First-principles data

SevenNet-l3i5 (machine-learned potential) gives cadmoselite (cadmium(II) selenide) (remark: without LO-TO splitting) a highest Γ-point phonon frequency of 171 1/cm.
PET-OMat-S (machine-learned potential) predicts that C15 TiCo2 (Fd-3m) (remark: without LO-TO splitting) has a highest Γ-point phonon frequency of 366 1/cm.
RPBE predicts that MoC (P4/nmm) (at 10 GPa) has an electronic density of states near the Fermi level (within about 0.2 eV) of 0.508 states/eV per atom and a Fermi-surface average of vF of 6.090 10⁵ m/s.
PBE+D3(BJ) predicts that VWS4 (Cm, monoclinic) has a ρ_calc of 6.015 g/cm³, an average nearest-neighbour interatomic distance of 2.358 angstrom, a lattice parameter a of 11.76 angstrom, a lattice constant b of 3.153 angstrom, a length of lattice vector c of 5.471 angstrom and a lattice angle β of the conventional cell of 98.88 deg.
rigid-ion Morse (force field) predicts that TiSi2O6 (C222, orthorhombic) (at 2 GPa) has a mean atomic volume of 15.3 A^3/atom.
SevenNet-0 (machine-learned potential) predicts that BaSr2Hf3O9 (P4/mmm, tetragonal) (remark: without LO-TO splitting) has a highest Γ-point phonon frequency of 783 1/cm.
GGA-PBEsol gives Y3TaO7 (C2221) a CBM effective mass of 1.10 m_e.
PET-MAD-S 1.6 (machine-learned potential) gives Sr2TiNbO6 (Fm-3m, cubic) (+1.5% uniaxial strain along [110]) an E_strained − E_unstrained of 2.144 meV atom⁻¹ and a tension-positive uniaxial stress of 3.594 GPa.
GGA-PBEsol gives VTi2ZrN4 (P2/m) (+2% biaxial strain in the (010) plane) a net magnetization of 0.08 μB/atom.
RPBE predicts that 4H-germanium (-2.4% biaxial strain in the (0001) plane) has an E_strained − E_unstrained of 13.13 meV atom⁻¹ and an average in-plane stress (tensile positive) of -3.629 GPa.
PBE0@PBE gives a free-standing 2D crystal of Mo2SSe3 (-0.75% biaxial strain in its plane) a computed band gap of 2.76 eV.
GFN1-xTB (tight binding) predicts that Ge4Si (Imma, orthorhombic) (+1.5% biaxial strain in the (001) plane) has an E_strained − E_unstrained of 3.571 meV atom⁻¹ and an average in-plane stress (tensile positive) of 1.562 GPa.
GGA-PBEsol predicts that PbCaSb4O12 (P-31m, trigonal) (-1% uniaxial strain along [1-100]) has a mean atomic volume of 13.9 A^3/atom.
r²SCAN gives Ga3AlPSb3 (Cm) a computed minimum direct band gap of 0.272 eV.
GGA-PBEsol gives TiMoRh3Co3 (P4mm, tetragonal) (+1.6% biaxial strain in the (001) plane, other dimensions held) a computed band gap of 0.00 eV.
GGA-PBEsol predicts that Pt3NiGeSi3 (Pm) (at 5 GPa) has a mean atomic volume of 14.1 A^3/atom.
MACE-MPA-0 (machine-learned potential) predicts that GeSi2O6 (C222, orthorhombic) (+3% uniaxial strain along [001]) has an E_strained − E_unstrained of 3.382 meV atom⁻¹ and a tension-positive uniaxial stress of 2.482 GPa.
GGA-PBEsol gives a free-standing 2D crystal of Y2Sb4Te9 an average nearest-neighbour interatomic distance of 2.978 angstrom, a thickness between the outermost atoms of 7.320 angstrom, a lattice parameter a of 4.245 angstrom, a lattice constant b of 22.40 angstrom and a mean distance d_avg of the 6 nearest atoms from the Y site of 3.062 angstrom.
r²SCAN gives LiNi3Cu3Sn (Amm2, orthorhombic) (-2.4% biaxial strain in the (100) plane, other dimensions held) an electronic density of states near the Fermi level (within about 0.2 eV) of 0.436 states/eV per atom, an E_strained − E_unstrained of 16.19 meV atom⁻¹ and an average in-plane stress (tensile positive) of -9.240 GPa.
MACE-MPA-0 (machine-learned potential) predicts that Ba3ZnP2O (P4/mmm, tetragonal) has an incompressibility of 33 GPa.
GGA-PBEsol predicts that MgCdZn2Te4 (Pm, monoclinic) has a CBM effective mass of 0.09 m_e.
GGA-PBEsol gives CuH (P63mc) (+2% biaxial strain in the (10-10) plane, other dimensions held) an average nearest-neighbour interatomic distance of 1.735 angstrom, a shortest H–X distance (X in the first shell) of 1.735 angstrom and a first-shell H bond distance (max.) of 1.745 angstrom.
HSE06@PBE predicts that Sn2ZrS6 (P-3m1, trigonal) has a computed band gap of 1.86 eV.
rSCAN gives periclase (magnesium monoxide) (-1.5% uniaxial strain along [111]) a CBM effective mass of 0.35 m_e.
GGA-PBE gives HfMn6Sn6 (P6/mmm, hexagonal) (+0.75% biaxial strain in the (0001) plane) a strain perpendicular to the (0001) plane of -0.299 %.
GGA-PBE predicts that TiVO4 (Pmmm) (-1.5% biaxial strain in the (001) plane) has a net magnetization of 0.17 μB/atom.
GGA-PBE gives a free-standing 2D crystal of PdTaNbSe6 (+1.2% biaxial strain in its plane) an electronic density of states near the Fermi level (within about 0.2 eV) of 0.143 states/eV per atom, an E_strained − E_unstrained of 3.114 meV atom⁻¹ and a mean in-plane 2D stress (positive = tensile) of 1.061 N/m.
SevenNet-l3i5 (machine-learned potential) gives NaYSn2O6 (P4/mmm) a minimum optical phonon frequency ω_min at the Γ point (imaginary modes negative) of -123.8 1/cm.
SevenNet-l3i5 (machine-learned potential) predicts that Zr2Al3C4 (P6_3/mmc, hexagonal) (-2% biaxial strain in the (11-20) plane) has an E_strained − E_unstrained of 11.57 meV atom⁻¹ and an average in-plane stress (tensile positive) of -7.830 GPa.
r²SCAN gives ZrTiCl6 (P-31m) (remark: doubtful: it includes the strain energy of another functional's geometry) an enthalpy of formation of -1.98 eV atom⁻¹.
GGA-PBEsol gives MnHg (Pm-3m) (on the lattice of MnZn) an average nearest-neighbour interatomic distance of 2.547 angstrom and a mean distance d_avg of the 8 nearest atoms from the Hg site of 2.547 angstrom.
GFN1-xTB (tight binding) gives NbWMo2S8 (Imm2) (+3% biaxial strain in the (010) plane) an electronic density of states near the Fermi level (within about 0.4 eV) of 0.325 states/eV per atom.